Computed values

tetragonal PbTiO3 (P4mm), +3% biaxial strain in the (001) plane
functional: LDA
E_strained − E_unstrained: 15.60 meV/atom
average in-plane stress (σ_xx + σ_yy)/2 (tensile > 0): 7.199 GPa